Q: What does PBE0@PBE give for GeSiC2 [R3m, No. 160]?
A: The calculated E_gap is 2.89 eV.

Task: estimate the PET-OMat-S (machine-learned potential) result for CdZn3O4 [Cm, No. 8].
Answer: volume per atom 13.5 A^3/atom

Task: estimate the SevenNet-0 (machine-learned potential) result for Eu2TeSe [R-3m, No. 166].
Answer: arithmetic mean of the Voigt and Reuss shear moduli 20.49 GPa, Young's modulus (Voigt–Reuss–Hill average) 51.54 GPa, single-crystal elastic constant C11 58.50 GPa, single-crystal elastic constant C12 18.40 GPa, single-crystal elastic constant C13 26.90 GPa and single-crystal elastic constant C33 58.78 GPa

Q: What does rVV10 give for CdMgS2 [P-6m2, No. 187] (remark: without LO-TO splitting)?
A: The ω_max(Γ) is 344 1/cm.

Task: estimate the AM05 result for SrSnN2 [P4/nmm, No. 129].
Answer: formation enthalpy -0.44 eV atom⁻¹

Task: estimate the PET-OMat-S (machine-learned potential) result for FePtNi2 [Pmma] (+2.4% uniaxial strain along [100]).
Answer: volume per atom 12.5 A^3/atom

Q: What does GW (G₀W₀@PBE) give for CuAu-ordered GaAlN2 [P-4m2] (-1.5% uniaxial strain along [001])?
A: The calculated direct band gap is 4.157 eV.

Task: estimate the PBE+D3 result for Ca3BaO [Pm-3m, No. 221].
Answer: calculated E_gap 0.00 eV